DFT results

* K3Cu3P2 [R-3m]: r2SCAN pressure coefficient of the highest-frequency mode 8.2 cm-1/GPa, −d ln ω_max/d ln V 0.65, minimum Grüneisen coefficient of vibrational modes with wavenumbers of at least 50 cm-1 0.37, bulk modulus 29 GPa
* 2H graphite (C): r2SCAN+rVV10 average self-force constant of C 772 N/m